DFT results

1. GeNiTi half-Heusler(110), spin-paired calculation: r2SCAN+rVV10 surface energy γ 2.64 J m⁻²
2. orthorhombic CaO₅V₂ (space group Pmmn, No. 59): HSE06 (remark: without scattering by spins) a-axis lattice thermal conductivity at room temperature (BTE, HSE06) 7.00 W m⁻¹ K⁻¹, phononic thermal conductivity κph parallel to the crystallographic b axis at room temperature from the BTE at the HSE06 level 5.86 W m⁻¹ K⁻¹, component of the lattice thermal conductivity tensor along c at room temperature (DFT-HSE06, BTE) 3.61 W m⁻¹ K⁻¹, average isotopically pure lattice thermal conductivity at room temperature (BTE, HSE06) 5.52 W m⁻¹ K⁻¹, HSE06 BTE lattice thermal conductivity κL in the best-conducting direction at room temperature 7.00 W m⁻¹ K⁻¹
3. cubic AlGePd (space group F-43m, No. 216): r²SCAN net magnetic moment μ 0.00 μB per atom
4. trigonal TlF (thallium fluoride) (space group P-3m1, No. 164): HSE06 in-plane averaged mh* at the HSE06 level 4.05 m0
5. tetragonal HgSnTe₄Zn (space group I-4, No. 82), temperature: 300: derived from AMSET without the carriers' screening of phonons (r2SCAN's bands fitted to HSE06's, with spin-orbit coupling), and from the phonons' Boltzmann equation (r2SCAN+rVV10) maximum n-type thermoelectric figure of merit at 600 K (κL scaled from 300 K) 0.93
6. CoMn5S4 (space group Pm): r²SCAN cell volume per atom 16.8 Å^3/atom
7. Cr2ZrVO6 (space group P-31c): HSE06 calculated minimum direct band gap 2.33 eV
8. BaLaThCu3Sb4 (space group R3m): r2SCAN+rVV10 cell volume per atom 27.0 Å^3/atom
9. tetragonal ReTcTeTi (space group P4/nmm, No. 129): r²SCAN cell volume per atom 15.7 Å^3/atom
10. InAl4P5 (space group I-4): r2SCAN+rVV10, at 300 K with vibrations r2SCAN volume at room temperature including vibrational effects 21.45 Å^3/atom
11. wurtzite LiF (space group P63mc): r2SCAN, for one domain at 0 K magnitude of the longitudinal piezoelectric coefficient d33 along c 31.3 pC/N
12. tetragonal AlP (aluminum phosphide) (space group P4₂/mnm, No. 136), compare: structure: PBEsol V0 (PBEsol) 21.44 Å^3/atom, energy of formation ΔEf (GGA-PBEsol) -0.505 eV/atom; vs expt.: AlP (F-43m): formation enthalpy = -166.5 kJ/mol (single crystal, 298 K)
13. rhombohedral In₃Li₃Ni₄PbTiZr₃ (space group R3m, No. 160), temperature: 300: Boltzmann equation in r2SCAN r2SCAN BTE lattice thermal conductivity at room temperature, averaged over x, y and z 4.61 W m⁻¹ K⁻¹, minimum over directions of the lattice thermal conductivity κl at room temperature from r2SCAN Boltzmann transport 4.54 W m⁻¹ K⁻¹, lattice thermal conductivity anisotropy ratio κ_max/κ_min at room temperature (BTE, r2SCAN) 1.02, mean phonon Γ/ω at room temperature (r2SCAN BTE) 0.67 %, fractional contribution of intermode tunnelling to κph at room temperature from the phonon Boltzmann equation in r2SCAN 3.50 %
14. orthorhombic germanium selenide: r2SCAN+rVV10 enthalpy of formation -0.21 eV/atom; vs expt.: formation enthalpy = -50.3 kJ/mol (298.15 K)
15. triclinic ordered Hg₁.₅Cd₀.₅GaSCl₃ (space group P-1, No. 2): HSEsol enthalpy of formation -0.89 eV/atom
16. rhombohedral Cs₆Ge₆MgTl₆ (space group R-3, No. 148): r²SCAN bulk modulus K 8 GPa
17. CsRbBi2 (space group P212121), temperature: 300: HSE06 HSE06 BTE lattice thermal conductivity κL in the best-conducting direction at room temperature 0.28 W m⁻¹ K⁻¹, average isotopically pure lattice thermal conductivity at room temperature (BTE, HSE06) 0.19 W m⁻¹ K⁻¹, four-phonon scattering fraction for heat-carrying phonons at room temperature (BTE, HSE06) 18.1 %, κ-weighted median phonon MFP (HSE06, BTE, 300 K) 6.7 nm, a-axis lattice thermal conductivity at room temperature (BTE, HSE06) 0.14 W m⁻¹ K⁻¹, phononic thermal conductivity κph parallel to the crystallographic b axis at room temperature from the BTE at the HSE06 level 0.28 W m⁻¹ K⁻¹
18. (NO)(AsF6) (space group R3): r2SCAN+rVV10 shear modulus 6 GPa, Young's modulus 15 GPa
19. cubic CaPb₃S₃Te (space group Pm-3m, No. 221): r²SCAN enthalpy of formation -0.96 eV/atom
20. tetragonal Al₃Ga₂Ir₁₂Sc₆Sn (space group P4/mmm, No. 123): r²SCAN ρ 13.24 g/cm^3, signed distance to the hull of all other phases (positive above) 21 meV per atom, cohesive energy 6.34 eV/atom, N(EF) 0.31 per eV per atom
21. trigonal STe₄ (space group P3₂21, No. 154), temperature: 300: r2SCAN+rVV10 largest principal value of the r2SCAN BTE lattice thermal conductivity tensor at room temperature 1.71 W m⁻¹ K⁻¹, isotopically pure average lattice thermal conductivity at room temperature (r2SCAN, BTE) 1.13 W m⁻¹ K⁻¹, four-phonon contribution to the total scattering rate of heat-carrying phonons at room temperature (BTE, r2SCAN) 7.1 %, κ-weighted median phonon MFP (r2SCAN, BTE, 300 K) 22.9 nm, lattice thermal conductivity κa at room temperature from r2SCAN BTE calculations 0.83 W m⁻¹ K⁻¹, b-axis lattice thermal conductivity at room temperature from the Boltzmann transport equation with r2SCAN 0.83 W m⁻¹ K⁻¹
22. rhombohedral O₃TiV (space group R-3, No. 148): r2SCAN+U site magnetic moment (max.) 2.06 μ_B, Js 0.00 T, energy by which FM order is favored over the best competing order -211 meV per magnetic atom
23. cubic CdCu (space group Pm-3m, No. 221): r2SCAN+rVV10 net magnetic moment μ 0.00 μB per atom
24. triclinic ordered Mg₀.₂₅Hg₀.₇₅As₄ (space group P1, No. 1), temperature: 600, bands: hse06, carriers: electrons, doping: 19: AMSET without the carriers' screening of phonons (r2SCAN's bands fitted to HSE06's, with spin-orbit coupling) n-type Seebeck coefficient S (10¹⁹ cm⁻³, 600 K, AMSET) -373 μV K⁻¹, maximum n-type power factor at 600 K (AMSET) 18.0 μW/(cm K²), n-type PF_max at 600 K (AMSET, best axis) 18.9 μW/(cm K²), ratio of the maximum n-type power factor along the best axis to the worst-axis power factor at the same carrier concentration (AMSET, 600 K) 1.1, peak n-type ZT at 600 K with an assumed lattice thermal conductivity 0.76